{"compound": "clean RuAl(110)", "system": "surface Ru atom (bonded to 6 Al and 4 Ru, and to Cl of the adsorbate; 0.1 Å above the adsorbate-free surface's top heavy atom; one of 2 alike) beside intact adsorbed SiCl4, areal coverage of 1.00 per square nanometer", "method": "r2SCAN on r2SCAN+rVV10 geometries", "remark": "at best metastable, as a reacted form is lower", "Bader charge of Ru (ground state) [e]": -1.66, "Bader charge of Ru (with the core hole, counting its charge) [e]": -1.49}
{"compound": "Ru(0001) surface with a 1/4 ML p(2×2) oxygen adlayer in hcp hollow sites", "system": "surface Ru atom (bonded to H and 9 Ru; 1.2 Å below the adsorbate-free surface's top heavy atom) beside reacted HBr (split into Br (on Ru) and H (on Ru)), areal coverage of 0.99 per square nanometer", "method": "r2SCAN on r2SCAN+rVV10 geometries", "remark": "other products may be lower", "Bader charge of Ru (ground state) [e]": 0.06, "Bader charge of Ru (with the core hole, counting its charge) [e]": -0.24}